Simulation summary

Al4GaBN6 (Cm), at 3 GPa by HSE06@PBE -> calculated electronic band gap 4.9 eV
ordered Hf0.25Ti0.75O2 (C2/m), +2.25% shear strain between [100] and [010] by DFT (PBEsol) -> calculated electronic band gap 1.9 eV